Crystal	Space group	Case	Functional	Result	experiment
ZnPt3	P2/m	(001) surface	r2SCAN meta-GGA	surface energy 1.41 J/m²	-
Pb2SnClF5	P4mm	-	HSE06+D3	net magnetic moment 0.00 μB per atom	-
arsenic trioxide (As2O3)	R3m	-	r2SCAN meta-GGA	formation energy -1.20 eV per atom	As2O3 (phase not stated): formation enthalpy -155 kcal/mol (298 K)
hexagonal boron nitride	-	(0001) surface	r2SCAN+rVV10	surface energy 0.20 J/m²	-
hexagonal GaInO3	-	N dopant on an O site	r2SCAN, against HSE06's band edges	defect's deepest level, from the nearer band edge 0.92 eV; defect's donor level, below the conduction-band bottom 2.36 eV; defect's acceptor level, above the valence-band top 2.82 eV	-
impurity atom of carbon in the Al6Ga30N36 lattice	-	-	HSE06 with charge correction, and PBE+U band edges corrected to HSE06	level above the valence edge 1.080 eV; luminescence energy 2.10 eV	-
Ir4Cd2B3	Amm2	-	r2SCAN+rVV10	density 14.68 g/cm³; energy above competing phases 28 meV/atom; cohesive energy 5.98 eV/atom; states at Fermi level 0.26 per eV per atom	-
PbPd3	Pm-3m	-	DFT (PBE)	density 12.58 g/cm³; energy above competing phases -71 meV/atom; cohesive energy 3.80 eV/atom; states at Fermi level 0.20 per eV per atom	density 13.32 g/cm³ (zvyagintsevite)